First-principles data

crystal	symmetry	method	magnetic moment per atom [μ_B/atom]
Mn6Ti5Ge7O30	P-1, #2	r2SCAN+U	0.0
HfZrAl6	P4/mmm	DFT (PBEsol)	0.0
barium iodide (BaI2)	Fm-3m, #225	DFT (r2SCAN)	0.0
NaCaSnCl5	P1, #1	r2SCAN+rVV10	0.0
Mg2Ni2H3	Cmmm, #65	DFT (PBEsol)	0.0
BaCu9Zn4	I4/mcm, #140	DFT (r2SCAN)	0.0
BaSr2V2O8	R-3m, #166	r2SCAN+rVV10	0.0
Sc7MoN8	Cmmm, #65	DFT (PBEsol)	0.0